an extra Cl atom in amorphous TiN, mean over cells by r2SCAN on a learned potential's geometries (remark: one hop may have a higher saddle; an unconverged hop may be higher; the chain of hops may not join up in DFT; a learned potential made the glass) => mean elementary jump distance along the easiest system-spanning path 1.1 Å
excess hydrogen atom in a-W4N, mean across supercells by r2SCAN on a learned potential's geometries (remark: a learned potential made the glass) => mean elementary jump distance along the easiest system-spanning path 1.4 Å